r2SCAN predicts that Hg2SiSe4 [I-42m] has a rigidity modulus of 14 GPa and a modulus of elasticity in tension of 35 GPa.
perturbation theory (r²SCAN) predicts that Y$_{3}$GaTe$_{6}$ [Cmc2$_{1}$] (temperature: 900, bands: hse06, carriers: holes, doping: 19) has a high-frequency dielectric constant ε$_{∞}$ used in the AMSET calculation of 9.0.
HSE06 predicts that ordered Hg$_{0.5}$Zn$_{0.5}$Se [Pna2$_{1}$] has a calculated E$_{g}$ (direct) of 1.03 eV.
Boltzmann equation in r²SCAN+U gives Cu3AuO2 [R-3m] (temperature: 300) an orientation-averaged phonon thermal conductivity at T = 300 K from r²SCAN+U Boltzmann transport calculations of 2.68 W m-1 K-1, a smallest principal value of the lattice thermal conductivity tensor at 300 K from the Boltzmann transport equation with r²SCAN+U of 2.02 W m-1 K-1, a κ$_{lat}$ anisotropy ratio (max/min) at 300 K from BTE calculations using r2SCAN with a Hubbard U correction of 1.50, an average phonon linewidth-to-frequency ratio at 300 K from the Boltzmann transport equation with r2SCAN+U of 4.25 % and a wave-like tunneling fraction of the lattice thermal conductivity at 300 K from the Boltzmann transport equation with r2SCAN+U of 7.37 %.
r²SCAN+rVV10 gives ordered Mg$_{0.25}$Zn$_{0.75}$SiP$_{2}$ [P-4] a density ρ of 3.13 g cm⁻³, a decomposition energy (negative if stable) of 13 meV/atom and a cohesive energy (E$_{coh}$) of 3.82 eV per atom.
When WO3 (P21/c) is measured, the electronic permittivity is 5 (300 K). r2SCAN gives WO$_{3}$ [P2$_{1}$2$_{1}$2$_{1}$] an optical dielectric constant calculated with r2SCAN of 5.24.
r2SCAN gives La$_{3}$CuO [Pnma] a net spin moment of 0.00 μB/atom.
r²SCAN+DMFT at 600 K with a fixed double counting, paramagnetic gives Fe$_{2}$Ir$_{3}$Sn [Cmmm] (double counting: fixed, kelvin: 600) a PM-state E$_{gap}$ (DMFT) of 0.0 eV and a max. local √⟨m_z²⟩ (DMFT) of 2.58 μB.
HSE06 predicts that Ba$_{4}$SrTiNb$_{2}$O$_{12}$ [R-3m] has a calculated energy gap of 3.92 eV.
r²SCAN+U predicts that the (010) facet of FeSn$_{2}$SbO$_{8}$ [Immm] has an E$_{vac}$ − E$_{VBM}$ of 7.55 eV.
HSE06 predicts that BiAs [R3m] has a calculated energy gap of 0.00 eV.
r²SCAN+D4 gives Ge6As2P6Se3 [P31m] a net spin moment of 0.00 μB/atom.